Computed values

rVV10 run on Ta2Mo2S5Te3 in P3m1 finished: volume = 22.0 Å³/atom
WC run on barium bismuth vanadium nitride (Ba2BiVN4) in P4mm finished: density of states within about 0.2 eV of the Fermi level = 0.163 states/eV per atom
hybrid DFT (HSE06) run on cadmium silver zinc phosphide (Cd3Ag2Zn2P4) in P-3m1 finished: density of states within about 0.4 eV of the Fermi level = 0.163 states/eV per atom
RS-DDH run on beryllium manganese telluride (BeMnTe2) in I-42d finished: calculated band gap = 2.81 eV
GFN1-xTB (tight binding) run on TaSi3C4 in Amm2, at 6 GPa finished: volume = 11.6 Å³/atom
DFT (PBEsol) run on MnGe2 in P4/mmm, no spin finished: lattice constant a = 2.852 Å, lattice constant c = 5.320 Å, density = 7.684 g/cm³, mean distance to the nearest neighbour = 2.469 Å
DFT (r2SCAN) run on VCsS2O8 in C2/m finished: largest spin moment on one atom = 1.861 μB
DFT (r2SCAN) run on HgAg2SiS2Se2 in Fmm2 finished: formation energy = -0.37 eV/atom
r2SCAN+D3(BJ) run on C4Br4S3 in P-1, at 1 GPa (remark: doubtful: two programs disagree under rVV10) finished: hole mass (harmonic mean over directions) = 2.633 m_e
hybrid DFT (HSE06) run on H4MnO2Cl2 in C2/m, [001] axis strained uniaxially by +3% (remark: not the ground state) finished: magnetic moment = 0.56 μB/atom
r2SCAN0 run on C4H10N4O2 in P-1, at 4 GPa finished: calculated smallest direct gap = 7.534 eV
DFT (r2SCAN) run on intermetallic Nb7Mo in P4/mmm, (110) in-plane biaxial strain of +0.75% finished: volume = 17.7 Å³/atom
DFT (PBEsol) run on SiCoGe in Pnma finished: formation energy = -0.19 eV/atom
rev-vdW-DF2 run on zirconium iodide (ZrI2) in R3m finished: calculated smallest direct gap = 1.135 eV [expt.: ZrI2 (α (β-MoTe2 type), P21/m): band gap 0.1 eV (approximate, electrical)]
DFT (r2SCAN) run on hafnium zirconium niobium nitride (Hf2Zr2NbN5) in R-3m finished: volume = 11.6 Å³/atom
DFT (PBEsol) run on HfTiZr2O2 in P1, at 1.5 GPa finished: volume = 14.5 Å³/atom
Stillinger-Weber (force field) run on Hg2Zn3S5 in R3m, -1% uniaxial strain along [1-100] finished: energy relative to the unstrained cell = 0.595 meV/atom, uniaxial stress, positive in tension = -0.854 GPa
DFT (PBEsol) run on lead hafnium selenide (PbHfSe3) in Pm-3m finished: volume = 26.9 Å³/atom
DD-r2SCANH run on CsRbWO4 in I-4 finished: calculated smallest direct gap = 8.518 eV
DFT (PBEsol) run on LiYbSe2 in R-3m, on the lattice of LiYbS2 finished: mean distance to the nearest neighbour = 2.635 Å, mean distance from the Se site to its 6 nearest neighbours = 2.662 Å
WC run on LuBiO4 in P21/c (remark: doubtful: it includes the strain energy of another functional's geometry) finished: formation energy = -2.04 eV/atom
SevenNet-l3i5 (machine-learned potential) run on intermetallic FeNi4Zn3 in P4/mmm, (001) in-plane biaxial strain of +1% finished: volume = 12.0 Å³/atom
hybrid DFT (HSE06) run on intermetallic Co2Pt4AuNi in P4mm finished: density of states within about 0.2 eV of the Fermi level = 0.379 states/eV per atom, spin polarisation near the Fermi level = -38.05 %, largest spin moment on one atom = 2.408 μB
HSE12 run on C4H6N2S3 in P21/c finished: calculated smallest direct gap = 4.103 eV